Simulation summary

rhombohedral Pb5S3Se2 (space group R-3m), -4.5% uniaxial strain parallel to [0001] by DFT-LDA => calculated bandgap 0.00 eV